Simulation summary

When TeO2 (P41212) is measured, the optical gap is 3.75 eV (α). When alpha-TeO$_2$ (space group No. 92) is calculated with HSE06, the computed energy band gap is 4.18 eV.
When Sr2TiO4 (I4/mmm) is measured, the static permittivity is 37 (ceramic, microwave frequency). We ran r2SCAN on K2NiF4-type Sr$_2$TiO$_4$ and found that its total (electronic + ionic) dielectric constant is 59.8.